Calculated properties

GGA-PBEsol predicts that GaGeSb [P-3m1] has a formation energy per atom of 0.0 eV/atom.